Q: What does DFT-r2SCAN give for ErVC$_{2}$ [R$\bar{3}$m]?
A: The density of states at the Fermi level is 0.227 states/eV per atom, the average electron speed at the Fermi level is 4.453 10⁵ m/s, the spin polarisation near the Fermi level is -8.72 % and the highest spin magnetic moment among all atomic sites is 2.973 Bohr magnetons.

Task: estimate the r2SCAN+D3(BJ) result for SnSb$_{2}$O$_{4}$ [R$\bar{3}$m].
Answer: density of states at the Fermi level 0.161 states/eV per atom